[HSE06] intermetallic MnPt5 (#65), under biaxial strain of +1% in the (010) plane: density of states within about 0.2 eV of the Fermi energy = 0.444 states/eV per atom, near-EF spin polarization = 11.78 %, largest single-site spin moment (m_max) = 4.357 μB, elastic strain energy = 2.196 meV atom⁻¹, direction-averaged in-plane stress σip (positive for tension) = 2.131 GPa
[BLYP] RbBrF2 (#194) (remark: doubtful: it relaxed to a cell whose proportions differ from the given one's by over 8%): ΔEf = -2.0 eV atom⁻¹
[PBEsol] L12 Fe3Ge, ε_[111] = -3%, uniaxial: calculated bandgap = 0.0 eV
[PBEsol] lead hafnate (#160): static dielectric constant ε0 = 49 [experimental value: PbHfO3 (Pbam): static permittivity = 390 (300 K, at 100 kHz)]
[r2SCAN] Ga4BSb5 (#82) (remark: without LO-TO splitting): highest Γ-point phonon frequency = 507 cm⁻¹
[optB88-vdW] Ca2Al2Se5 (P-3m1): volume per atom = 26 Å^3/atom
[optB86b-vdW] In3AlSb2As2 (#160), under biaxial strain of -1.2% in the (0001) plane: density of states within about 0.2 eV of the Fermi energy = 0.040 states/eV per atom
[PBEsol] intermetallic Fe2InPb (#44): bulk elastic modulus = 99 GPa